{"formula": "tetragonal AlIr₅Ti₄", "sg": "P4/mmm", "xc": "r²SCAN", "electric field gradient Vzz at Al [×10²¹ V/m²]": -0.88, "ηQ(Al)": 0.00, "Al quadrupolar coupling magnitude [MHz]": 3.11, "highest NQR transition frequency for Al [MHz]": 0.934}